Simulation summary

Compound & System & Functional & Remark & Result \\
\hline
a free-standing (10-10) film of 6 cation layers cut from wurtzite (P63mc) ZnO & 2×1 cell, bare, doped with 1 Mg for Zn per 34 Å² cell, dopants in the outermost cation layer & PBEsol on r2SCAN+rVV10 geometries & not checked against measurements & solution energy (taking up rock-salt MgO and giving off wurtzite ZnO) 0.222 eV per Mg; change in vacuum-level offset upon doping (face nearer the dopants minus far face) 0.01 eV \\
SiH$_{3}$(NiPr$_{2}$) precursor or reactant on an unpassivated β-Si$_{3}$N$_{4}$(0001) surface & not dissociated, surface concentration 0.67E14 cm-2 & r2SCAN+rVV10 & the surface is metastable, as it has a lower form; at best metastable, as a reacted form is lower in r2SCAN+rVV10 & shortest H-Si bond length between adsorbate and surface 1.64 angstrom; largest change in d(Si–H) from the free to the adsorbed molecule 0.082 angstrom; largest change in d(C–H) from the free to the adsorbed molecule 0.035 angstrom; largest change in d(Si–N) from the free to the adsorbed molecule -0.019 angstrom \\
reaction Zr(N(CH3)2)3Cp(g) + 2/3 Si3H8(g) → ZrSi2(s) + 3 CH3NCH2(g) + 5/2 C2H4(g) + 5/3 H2(g) & - & r2SCAN+rVV10//rev-vdW-DF2 & this method missed its lab check, putting depositions too far uphill & E$_{elec}$(products) − E$_{elec}$(reactants) 4.04 eV; Δ$_{r}$G at 200 °C, p$_{i}$ = 1 bar for every gas 0.08 eV; Δ$_{r}$G at 300 °C, p$_{i}$ = 1 bar for every gas -0.69 eV; Δ$_{r}$G at 400 °C, p$_{i}$ = 1 bar for every gas -1.45 eV \\
gaseous Ni(tmeda)(C2H5)Cl & tmeda: tetramethylethylenediamine & ωB97X-D3(BJ) & a ground state's spin is unsure & permanent electric dipole moment (μ) 7.34 D \\